DFT results

[DFT (PBEsol)] NbTiCAs in P4/mmm, No. 123: elastic Debye temperature θD = 550.2 K
[DFT (PBEsol)] B2 GaCo in Pm-3m, No. 221: elastic Debye temperature θD = 419.9 K
[DFT (PBE)] Pb3Al in Pm-3m, No. 221 (remark: doubtful): elastic Debye temperature θD = 102.2 K
[DFT (PBEsol)] AlCuPt in P3m1, No. 156: elastic Debye temperature θD = 316.5 K
[DFT (PBEsol)] InScAl2N4 in R-3m: elastic Debye temperature θD = 787.8 K
[PET-MAD-S 1.6 (machine-learned potential)] Al3P2As in Imm2, No. 44: elastic Debye temperature θD = 475.6 K
[DFT (PBEsol)] AlB2-type niobium diboride: elastic Debye temperature θD = 885.4 K [measured: Debye temperature = 606 K (calorimetric, low temperature, acoustic modes only convention, low-temperature heat capacity)]
[DFT (PBEsol)] TaVN in P3m1: elastic Debye temperature θD = 506.2 K
[DFT (PBEsol)] ZnGeN2 in R-3m: elastic Debye temperature θD = 587.2 K
[DFT (PBEsol)] TiTaW2 in P4mm: elastic Debye temperature θD = 295.3 K
[DFT (PBEsol)] 4H-silver in P63/mmc, No. 194: elastic Debye temperature θD = 238.3 K [measured: Ag (phase not stated): Debye temperature = 230 K (1 to 10 K, calorimetric, low-temperature limit)]
[DFT (PBE)] Rb2BrCl in P4/mmm: elastic Debye temperature θD = 148.1 K
[DFT (PBEsol)] Sn3SrTe4 in Pm-3m, No. 221: elastic Debye temperature θD = 204.7 K
[DFT (PBE)] CdCa in Pm-3m, No. 221, cell parameters taken from SrCd: elastic Debye temperature θD = 184.5 K
[DFT (PBE)] TiSiC2 in P-4m2, No. 115: elastic Debye temperature θD = 692.3 K
[DFT (PBEsol)] LiCs3F4 in Pm-3m, No. 221: elastic Debye temperature θD = 197.2 K